Formula & Symmetry & System & Method & Remark & Result & expt. \\
\hline
tetragonal HfAgZn & P4/nmm & - & DFT (r2SCAN) & - & D(E) averaged from about 0.4 eV below to about 0.4 eV above E$_{F}$ 0.507 states/eV per atom & - \\
rhombohedral Pt$_{3}$Se$_{4}$Te$_{2}$ & R3 & Br$_{Te}$ (site 2 of 2), 1/8 substitution & DFT (LDA) & - & D(E) averaged from about 0.4 eV below to about 0.4 eV above E$_{F}$ 0.362 states/eV per atom & - \\
hexagonal Zr$_{2}$InN & P6$_{3}$/mmc & Si$_{In}$, 1/8 substitution & SG4 & - & D(E) averaged from about 0.4 eV below to about 0.4 eV above E$_{F}$ 0.401 states/eV per atom & - \\
tetragonal MgZr$_{4}$Cu & P4/mmm & - & r2SCAN+SOC & - & D(E) averaged from about 0.4 eV below to about 0.4 eV above E$_{F}$ 0.779 states/eV per atom & - \\
AgIn6Au5Sn3 & P1 & Bi substituting for In (site 1 of 6), 1 in 12 & DFT (r2SCAN) & - & D(E) averaged from about 0.4 eV below to about 0.4 eV above E$_{F}$ 0.333 states/eV per atom & - \\
AuCu3-type UTl$_{3}$ & - & - & DFT (r2SCAN) & - & D(E) averaged from about 0.4 eV below to about 0.4 eV above E$_{F}$ 0.586 states/eV per atom; largest local spin magnetic moment μ$_{spin}$ 2.641 μB & ordered moment 1.6 μB (AuCu3 type, for U, neutron diffraction or Mössbauer) \\
Heusler MnCo$_{2}$Si & - & Ru$_{Mn}$, 1/8 substitution & DFT (r2SCAN) & - & D(E) averaged from about 0.4 eV below to about 0.4 eV above E$_{F}$ 0.268 states/eV per atom; spin polarization near E$_{F}$ 88.32 %; total magnetization of the cell 41 μB; largest local spin magnetic moment μ$_{spin}$ 3.236 μB & - \\
monoclinic Ni$_{4}$AuAgIn$_{6}$ & P2/m & V$_{Ni}^{×}$ (site 2 of 4), 36-atom supercell & HISS & - & D(E) averaged from about 0.4 eV below to about 0.4 eV above E$_{F}$ 0.333 states/eV per atom & - \\
Zr2Ru12Si7 & P-6 & - & DFT (PBEsol) & - & D(E) averaged from about 0.4 eV below to about 0.4 eV above E$_{F}$ 0.800 states/eV per atom & - \\
Sc5HfZn6 & Cmmm & - & r2SCAN+SOC & - & D(E) averaged from about 0.4 eV below to about 0.4 eV above E$_{F}$ 0.738 states/eV per atom & - \\
rhombohedral IrRh$_{4}$ & R$\bar{3}$m & - & optPBE-vdW & - & D(E) averaged from about 0.4 eV below to about 0.4 eV above E$_{F}$ 1.299 states/eV per atom & - \\
orthorhombic ScHfZr$_{6}$ & Amm2 & - & r2SCAN+D3(BJ)-ATM+SOC & - & D(E) averaged from about 0.4 eV below to about 0.4 eV above E$_{F}$ 0.872 states/eV per atom & - \\
tetragonal iridium oxide & P4$_{2}$/mnm & - & DFT (PBEsol) & - & D(E) averaged from about 0.4 eV below to about 0.4 eV above E$_{F}$ 0.466 states/eV per atom & - \\
hexagonal Nb$_{5}$Pt$_{3}$O & P6$_{3}$/mcm & - & DFT (LDA) & - & D(E) averaged from about 0.4 eV below to about 0.4 eV above E$_{F}$ 0.756 states/eV per atom & - \\
tetragonal ScPt$_{5}$As & P4/mmm & - & hybrid DFT (HSE06) & doubtful: the average over energy may be far from the value at the Fermi level itself, and can even change the other way & D(E) averaged from about 0.4 eV below to about 0.4 eV above E$_{F}$ 0.178 states/eV per atom & - \\
monoclinic In$_{3}$GaS$_{4}$Te$_{2}$ & Cm & S$_{i}^{×}$, 30-atom supercell & DFT (r2SCAN) & - & D(E) averaged from about 0.4 eV below to about 0.4 eV above E$_{F}$ 0.017 states/eV per atom & - \\
tetragonal Pt$_{2}$PdNi$_{6}$ & P4$_{2}$/mnm & - & DFT (r2SCAN) & - & D(E) averaged from about 0.4 eV below to about 0.4 eV above E$_{F}$ 1.042 states/eV per atom; spin polarization near E$_{F}$ -69.38 %; largest local spin magnetic moment μ$_{spin}$ 0.901 μB & - \\
monoclinic Sr$_{3}$Cu$_{2}$Sn$_{7}$ & P2/m & - & MGGAC & - & D(E) averaged from about 0.4 eV below to about 0.4 eV above E$_{F}$ 0.374 states/eV per atom & - \\
trigonal Hf$_{3}$CrAl$_{2}$C$_{2}$ & P3m1 & V$_{Al}^{×}$ (12-fold site), 32-atom supercell & DFT (PBEsol) & - & D(E) averaged from about 0.4 eV below to about 0.4 eV above E$_{F}$ 0.548 states/eV per atom; spin polarization near E$_{F}$ 0.56 %; total magnetization of the cell 0.676 μB; largest local spin magnetic moment μ$_{spin}$ 0.111 μB & - \\
monoclinic pentamolybdenum trisilicide & C2/c & Zr$_{Mo}$ (6-fold site), 1/20 substitution & DFT (PBEsol) & - & D(E) averaged from about 0.4 eV below to about 0.4 eV above E$_{F}$ 0.632 states/eV per atom & - \\
Sr2NiCu3Si2 & P3m1 & neutral B interstitial, 32-atom cell & DFT (PBEsol) & - & D(E) averaged from about 0.4 eV below to about 0.4 eV above E$_{F}$ 0.402 states/eV per atom & - \\
orthorhombic La$_{5}$PdCu$_{2}$ & Fmmm & La$_{Cu}^{×}$, 32-atom supercell & DFT (PBEsol) & - & D(E) averaged from about 0.4 eV below to about 0.4 eV above E$_{F}$ 1.167 states/eV per atom & - \\
tetragonal TaNi$_{9}$Sb$_{2}$ & P4/mmm & - & optB88-vdW & - & D(E) averaged from about 0.4 eV below to about 0.4 eV above E$_{F}$ 0.661 states/eV per atom & - \\
tetragonal Pd$_{3}$AgCu$_{2}$ & P4/mmm & V$_{Ag}^{×}$, 24-atom supercell & hybrid DFT (HSE06) & doubtful & D(E) averaged from about 0.4 eV below to about 0.4 eV above E$_{F}$ 0.496 states/eV per atom & - \\